Computed values

formula & space group & theory & result \\
\hline
CoRb$_{3}$O$_{3}$ & P6$_{3}$/m, hexagonal & r2SCAN+U shifted to the HSE06 gap & refractive index perpendicular to the c axis at 589 nm 1.81; n$_{c}$(589 nm) 1.62 \\
C$_{13}$H$_{18}$N$_{2}$O$_{5}$ & P2$_{1}$, monoclinic & r2SCAN+rVV10 shifted to the HSE06 gap & refractive index n at 48° from [100] (λ = 589 nm) 1.58; refractive index along the b axis at 589 nm 1.71; refractive index at 589 nm at 32° to the c axis 1.77 \\
SnPTe$_{3}$ & Pc, monoclinic & r2SCAN+rVV10 shifted to the HSE06 gap & refractive index at 589 nm at 6° to the c axis 4.54; refractive index along the b axis at 589 nm 4.86; n (λ = 589 nm, E nearly ⊥ bc) 4.89 \\
ZnBaTeO$_{5}$ & C2/c, monoclinic & r2SCAN shifted to the HSE06 gap & refractive index at 589 nm at 22° to the c axis 1.89; refractive index along the b axis at 589 nm 1.94; refractive index n at 44° from [100] (λ = 589 nm) 1.95 \\
Li7NbN4 & P42/nmc & r2SCAN shifted to the HSE06 gap & refractive index perpendicular to the c axis at 589 nm 2.27; n$_{c}$(589 nm) 2.25 \\
Hg$_{2}$Na$_{2}$PoO$_{6}$ & C2/m, monoclinic & r2SCAN shifted to the HSE06 gap & refractive index n at 26° from [100] (λ = 589 nm) 1.97; refractive index along the b axis at 589 nm 1.98; refractive index at 589 nm at 22° to the c axis 2.26 \\
ZnMnF5 & P21/c & r2SCAN+U shifted to the HSE06 gap & n$_{c}$(589 nm) 1.50; refractive index along the b axis at 589 nm 1.62; refractive index n at 589 nm for polarisation normal to (100) 1.62 \\
AgCsHBr$_{3}$ & C2/m, monoclinic & r2SCAN+rVV10 shifted to the HSE06 gap & refractive index along the b axis at 589 nm 1.84; refractive index n at 13° from [100] (λ = 589 nm) 1.84; refractive index at 589 nm at 13° to the c axis 1.90 \\
BaH2I & Fmmm & r2SCAN+rVV10 shifted to the HSE06 gap & RI at 589 nm (along a) 2.01; refractive index along the b axis at 589 nm 1.98; n$_{c}$(589 nm) 1.94 \\
C$_{4}$H$_{2}$O$_{3}$ & P2$_{1}$2$_{1}$2$_{1}$, orthorhombic & r2SCAN+rVV10 shifted to the HSE06 gap & RI at 589 nm (along a) 1.60; refractive index along the b axis at 589 nm 1.58; n$_{c}$(589 nm) 1.92 \\
InCmBr6 & C2 & r2SCAN+rVV10 shifted to the HSE06 gap & principal refractive index at 589 nm (axis nearly normal to the ab plane) 1.99; refractive index n at 4° from [100] (λ = 589 nm) 2.03; refractive index along the b axis at 589 nm 2.03 \\
AcNaO$_{2}$ & I4$_{1}$/amd, tetragonal & r2SCAN shifted to the HSE06 gap + SOC & refractive index perpendicular to the c axis at 589 nm 1.86; n$_{c}$(589 nm) 1.91 \\
Ca2Rh3O8 & C2/m & r2SCAN shifted to the HSE06 gap & real part of the refractive index at 589 nm with the electric field 21° off the b axis 1.96; refractive index n at 38° from [100] (λ = 589 nm) 1.95; refractive index at 589 nm at 25° to the c axis 2.56 \\
KNa3H4 & I4/mmm & r2SCAN shifted to the HSE06 gap & refractive index perpendicular to the c axis at 589 nm 1.70; n$_{c}$(589 nm) 1.68 \\
LiCsO & Cmce, orthorhombic & r2SCAN+rVV10 shifted to the HSE06 gap & RI at 589 nm (along a) 1.98; refractive index along the b axis at 589 nm 1.86; n$_{c}$(589 nm) 1.85 \\
C$_{14}$H$_{8}$N$_{2}$ & C2/c, monoclinic & r2SCAN+rVV10 shifted to the HSE06 gap & refractive index along the b axis at 589 nm 1.65; refractive index n for 589 nm light polarised normal to (001) 2.03; RI at 589 nm (along a) 2.21 \\
Na5Bi(P2O7)2 & P-1 & r2SCAN shifted to the HSE06 gap + SOC & real part of the refractive index at 589 nm with the electric field 17° off the b axis 1.66; refractive index n at 36° from [100] (λ = 589 nm) 1.68; principal refractive index at 589 nm (axis nearly normal to the ab plane) 1.69 \\
C$_{22}$H$_{22}$N$_{4}$NiO$_{4}$ & P$\bar{1}$, triclinic & r2SCAN+rVV10 shifted to the HSE06 gap & refractive index at 589 nm at 22° to the c axis 1.64; real part of the refractive index at 589 nm with the electric field 30° off the b axis 1.82; refractive index n at 34° from [100] (λ = 589 nm) 1.83 \\
GaCuFrF$_{6}$ & Imma, orthorhombic & r2SCAN shifted to the HSE06 gap & RI at 589 nm (along a) 1.53; refractive index along the b axis at 589 nm 1.48; n$_{c}$(589 nm) 1.49 \\
Ga$_{2}$AgRbCl$_{8}$ & P$\bar{3}$, trigonal & r2SCAN+rVV10 shifted to the HSE06 gap & refractive index perpendicular to the c axis at 589 nm 1.77; n$_{c}$(589 nm) 1.76 \\
Pb(NH$_3$)$_2$Br$_2$ & C2/m & r2SCAN shifted to the HSE06 gap + SOC & refractive index at 589 nm at 42° to the c axis 1.78; refractive index n at 35° from [100] (λ = 589 nm) 2.00; refractive index along the b axis at 589 nm 2.03 \\
AuAg$_{3}$F$_{6}$ & P2$_{1}$/c, monoclinic & r2SCAN shifted to the HSE06 gap & refractive index at 589 nm at 28° to the c axis 2.17; refractive index n at 52° from [100] (λ = 589 nm) 2.41; refractive index along the b axis at 589 nm 2.45 \\
InRuCsH$_{6}$ & P312, trigonal & r2SCAN shifted to the HSE06 gap & refractive index perpendicular to the c axis at 589 nm 2.20; n$_{c}$(589 nm) 1.96 \\
SrAgSeF & P4/nmm & r2SCAN shifted to the HSE06 gap & refractive index perpendicular to the c axis at 589 nm 2.61; n$_{c}$(589 nm) 2.43 \\
C$_{22}$H$_{4}$F$_{10}$N$_{4}$O$_{2}$ & P$\bar{1}$, triclinic & r2SCAN+rVV10 shifted to the HSE06 gap & refractive index n at 35° from [100] (λ = 589 nm) 1.47; real part of the refractive index at 589 nm with the electric field 28° off the b axis 2.02; refractive index at 589 nm at 29° to the c axis 2.47 \\
CrC$_{3}$N$_{3}$H$_{6}$S$_{6}$ & R$\bar{3}$, rhombohedral & r2SCAN+rVV10 shifted to the HSE06 gap & refractive index perpendicular to the c axis at 589 nm 2.11; n$_{c}$(589 nm) 2.13 \\
PaNa$_{3}$I$_{2}$Cl$_{6}$ & C2/m, monoclinic & r2SCAN+rVV10 shifted to the HSE06 gap & refractive index at 589 nm at 23° to the c axis 1.92; refractive index along the b axis at 589 nm 1.97; refractive index n at 25° from [100] (λ = 589 nm) 2.03 \\
Ba3Bi2S7 & C2/m & r2SCAN+rVV10 shifted to the HSE06 gap & refractive index along the b axis at 589 nm 2.67; n (λ = 589 nm, E nearly ⊥ bc) 2.68; refractive index at 589 nm at 9° to the c axis 2.70 \\
AgRuTeO6 & P-31c & r2SCAN shifted to the HSE06 gap & refractive index perpendicular to the c axis at 589 nm 2.43; n$_{c}$(589 nm) 2.20 \\
PdCaLiF$_{6}$ & P4$_{2}$nm, tetragonal & r2SCAN shifted to the HSE06 gap & refractive index perpendicular to the c axis at 589 nm 1.61; n$_{c}$(589 nm) 1.65 \\
C$_{7}$H$_{14}$O$_{2}$Cl$_{2}$ & P1, triclinic & r2SCAN+rVV10 shifted to the HSE06 gap & refractive index at 589 nm at 24° to the c axis 1.57; real part of the refractive index at 589 nm with the electric field 26° off the b axis 1.59; refractive index n at 5° from [100] (λ = 589 nm) 1.66 \\
KSeO3F & P-3m1 & r2SCAN shifted to the HSE06 gap & refractive index perpendicular to the c axis at 589 nm 1.51; n$_{c}$(589 nm) 1.43 \\